TASK on r²SCAN+rVV10 geometries predicts that γ-InSe (R3m) with Cd on 6.25% of the In sites (1.1×10²¹ cm⁻³) (bulk layered crystal, periodic array of neutral dopants, site beside 3 Se and 1 In (in its layer's lower half, along z), at the undoped r2SCAN+rVV10 lattice, site symmetry 3m, no spin-orbit coupling) (remark: not checked against measurements; another form is close in energy, and other methods may prefer it) has a Fermi level depth below the valence band maximum (undoped host, rigid-band approximation, same hole concentration) of 0.483 eV and a rigid-band DOS at E<sub>F</sub> of the host at the same p-type carrier concentration of 3.9e+21 per eV per cm³.
r2SCAN predicts that heavily cadmium-doped InAlP<sub>2</sub> (P-4m2) with 12.5% indium-site substitution (1.4×10²¹ cm⁻³) (chemically ordered alloy, periodic neutral impurities, r2SCAN lattice of the undoped host, spin-orbit coupling neglected) (remark: not checked against measurements) has an E<sub>V</sub> − E<sub>F</sub> (undoped host with the same number of holes in jellium) of 0.294 eV.